{"formula": "NiSb/c-BN (001)", "xc": "DFT-r2SCAN", "interface energy [J/m^2]": 4.84}